Simulation summary

GGA-PBEsol gives the point defect Er_Ti in C54 titanium disilicide (1 in every 12 substituted) a substitutional energy of 2.02 eV.
HSE06 hybrid DFT gives the point defect Sc_Hf in Ti5HfC3 (C2/m) (1 in every 4 substituted) (remark: doubtful: it includes the strain energy of another functional's geometry) a substitutional energy of 0.46 eV.